* Cd4SSe3 (P3m1, trigonal): r2SCAN+rVV10 bulk modulus 55 GPa